DFT results

At the r²SCAN level, CuAu-ordered CuInS2 (P-4m2) shows a C13 of 62.41 GPa, a C33 of 94.47 GPa, a C44 of 36.73 GPa, a Hill-averaged Poisson ratio of 0.337, a polycrystalline longitudinal sound velocity of 4.826 km/s and a transverse acoustic velocity v_T in polycrystalline form of 2.393 km/s.